Computed values

Compound & Method & Dipole moment [D] & HOMO energy [eV] & Computed HOMO-LUMO gap [eV] & Zero-point energy [kJ/mol] & Standard entropy at 298 K [J/(mol K)] & Harmonic wavenumber of the strongest infrared band [cm-1] \\
\hline
gaseous GeMe3(O2CH) & PBE0-D3(BJ) & 2.56 & -7.89 & 7.56 & 352.2 & 426 & 1777 \\